Simulation summary

| Crystal | Space group | Method | Energy of mixing ΔE<sub>mix</sub> (reference states: Mg<sub>3</sub>Zn<sub>3</sub>S<sub>2</sub>Te<sub>4</sub> and Mg<sub>3</sub>Zn<sub>3</sub>S<sub>2</sub>Se<sub>4</sub>, both in space group Cm) [meV/atom] |
|---|---|---|---|
| Mg<sub>3</sub>Zn<sub>3</sub>S<sub>2</sub>TeSe<sub>3</sub> | Cm | HSE06 hybrid DFT | 1.118 |